compound	space group	method	remark	formation energy per atom [eV atom⁻¹]
orthorhombic BaCa$_{2}$Hg$_{4}$	Immm, no. 71	r2SCAN+SOC	doubtful: it includes the strain energy of another functional's geometry	-0.6